| Crystal | Space group | Theory | Remark | Energy of mixing from BiSeI and BiSeBr in the Pnma structure [meV/atom] |
|---|---|---|---|---|
| ordered BiSeI₀.₅Br₀.₅ | Pmn2₁ | LDA | doubtful: it includes the strain energy of another functional's geometry | 3.090 |